formula  symmetry  case  method  remark  Marcus capture barrier (electron capture at charge 0) [eV]
monoclinic HfO2  P21/c  Mn on Hf's site, net spin 3 μB at charge 0 and 4 μB at charge -1  DD-r2SCAN  such barriers missed their lab check, and real ones can be far lower  1.74